DFT results

[RPBE] InAu3Pd4(1 1 4) surface (#139): E_ads(H) from RPBE = -0.21 eV
[r2SCAN+rVV10] AlIn3Cu4Se8 (#1): percentage area of the main crystallographic form in the equilibrium habit = 12 %, sphericity of the Wulff shape = 0.924